{"formula": "CuAl3Te5", "sg": "P1", "case": "(11-1) surface", "xc": "r2SCAN meta-GGA", "surface energy [J/m2]": 0.41}
{"formula": "Hf₁₀MnSb₅", "sg": "I422, No. 97", "case": "(101) surface", "xc": "r2SCAN meta-GGA", "surface energy [J/m2]": 1.61}
{"formula": "CaAgF4", "sg": "I4/mcm", "case": "(112) surface", "xc": "r2SCAN meta-GGA", "surface energy [J/m2]": 0.56}
{"formula": "Ge₃N₄ (germanium nitride)", "sg": "P31c, No. 159", "case": "(101̄2) surface", "xc": "r2SCAN meta-GGA", "surface energy [J/m2]": 2.17}
{"formula": "Nb₃Te", "sg": "Pm3̄n, No. 223", "case": "(100) surface", "xc": "r2SCAN meta-GGA", "surface energy [J/m2]": 1.90}
{"formula": "CaAlIO₆", "sg": "P312, No. 149", "case": "(112̄2) surface", "xc": "r2SCAN meta-GGA", "surface energy [J/m2]": 1.27}
{"formula": "Sc2BC2F", "sg": "Pnma", "case": "(110) surface", "xc": "r2SCAN meta-GGA", "surface energy [J/m2]": 1.28}
{"formula": "Co2MnSi", "sg": "Imm2", "case": "(110) surface", "xc": "r2SCAN meta-GGA", "surface energy [J/m2]": 2.17}
{"formula": "TiMnRu₂Si₂", "sg": "P3̄m1, No. 164", "case": "(101̄2) surface, spin polarization neglected", "xc": "DFT (PBEsol)", "surface energy [J/m2]": 2.73}
{"formula": "Cr₂Mn₃", "sg": "I4/mmm, No. 139", "case": "(215) surface", "xc": "r2SCAN+rVV10", "surface energy [J/m2]": 2.28}
{"formula": "Au3Ga5Al", "sg": "P3m1", "case": "(10-11) surface", "xc": "r2SCAN meta-GGA", "surface energy [J/m2]": 0.83}
{"formula": "GaAlS₃", "sg": "Cc, No. 9", "case": "(311̄) surface", "xc": "r2SCAN meta-GGA", "surface energy [J/m2]": 0.57}